{"formula": "Zr4InN3 (zirconium indium nitride)", "sg": "#194", "case": "P-on-N substitution (P_{N}) (site 2 of 2), 1 in 18", "xc": "SevenNet-0 (machine-learned potential)", "substitution energy [eV]": 1.54}
{"formula": "Ti5ZnSb2", "sg": "I4/mcm", "case": "(101) surface, 9.2 Å film", "xc": "PBEsol", "surface energy [J/m2]": 1.73}
{"formula": "ordered ReS0.5Te1.5", "sg": "#2", "case": "sheet, 1 layer", "xc": "HSE06+D3", "calculated band gap [eV]": 1.51}
{"formula": "Ti-W-Ir compound Ti3WIr2", "sg": "#123", "case": "(101)-oriented surface, 8.8 Å film", "xc": "rev-vdW-DF2", "density of states within about 0.2 eV of the Fermi level [states/eV per atom]": 0.982}